DFT results

RPBE predicts that an isolated Ir adatom on Cu(100) under 1.5% biaxial tensile strain (remark: not checked against measurements) has an activation energy for adatom hopping along the easiest direction of 1.133 eV and an E_exch, barrier for swapping with a top-layer atom of 0.443 eV. RPBE predicts that a single W adatom on one layer of pseudomorphic Pd on Ru(0001) (remark: not checked against measurements; functionals disagree on its spin; the added element's arrangement is assumed) has an activation energy for adatom hopping along the easiest direction of 0.159 eV and an E_exch, barrier for swapping with a top-layer atom of 0.490 eV.